Simulation summary

Compound, Space group, System, Method, Remark, Electronic DOS in a window of about ±0.4 eV centered on the Fermi energy [states/eV per atom]
InMg7, Fm-3m, -, LDA, doubtful, 0.421
TaZr3Se8, C2/m, -, r2SCAN+D3(BJ), -, 0.305
Rh2ZnGe, Fm-3m, "neutral Ge vacancy, 32-atom cell", HSE06, -, 0.162
TiWN2, P3m1, "neutral N vacancy (next to 4 W), 32-atom cell", HISS, -, 0.370
Al3Rh4Mg, P4/mmm, -, HSEsol, -, 0.139
MoWNb2Si8, Cmm2, "neutral hydrogen interstitial (H_i), simulation box of 36 atoms", WC, -, 0.255
Sn8AgCuCo4, C2/m, -, vdW-DF2, -, 0.616
Al7Cu, P1, "neutral carbon interstitial (C_i), simulation box of 32 atoms", PBEsol, -, 0.368